| Compound | Case | Method | Remark | Result |
|---|---|---|---|---|
| BuSH adsorbed on Si(100)-(2×1), with one Cl on each dimer atom | associative (non-dissociative) adsorption at 0.85 nm⁻² | ωB97M-V//r2SCAN+rVV10 | not checked against measurements | adsorption energy (negative if bound) -0.39 eV |
| RhAl(110) slab with Al/Rh termination and a NH$_2$ adsorbate layer | surface cell area 1.01 nm² | rev-vdW-DF2 | the surface itself rearranges | work function (11.9 per nm²) 3.03 eV; mean Bader charge per adsorbate (11.9 per nm²) -0.68 e; work function (13.8 per nm²) 3.34 eV; mean Bader charge per adsorbate (13.8 per nm²) -0.66 e |